Al(C2H5)3 adsorbed on Al-terminated γ-TiAl(110) precovered with 8.8 CH3 per nm², cell cross-section 1.37 nm^2 by rev-vdW-DF2 (remark: this method missed its lab check on clean surfaces; the surface itself rearranges; the layer has a lower arrangement that the search missed; the search may have missed a lower arrangement of the layer; may include a further rebuilding of the surface; the layer is metastable) => adsorption energy, with more negative values meaning stronger binding -0.86 eV
decomposition of surface-bound CH3OH to surface-bound CH2OH and H on Ru(10-15) with 8.9 coadsorbed CO per nm², cell cross-section 1.35 nm^2 by r2SCAN+rVV10//rev-vdW-DF2 (remark: not checked against measurements; the search may have missed a lower arrangement of the layer) => ΔE_rxn (species adsorbed separately) 0.10 eV